PBEsol run on diffusion of sulfur atoms along the Σ9 coincidence-site-lattice symmetric tilt boundary (221)[1-10] in fcc iridium (remark: the same calculation in r2SCAN missed its lab check) finished: relative energy of substitutional S, referenced to the most stable S state there = 0.00 eV, relative energy of the substitutional S–vacancy pair on Ir sites, referenced to the most stable S state there = 0.76 eV, energy of the S interstitial/interstitialcy relative to the lowest-energy S configuration there = 0.04 eV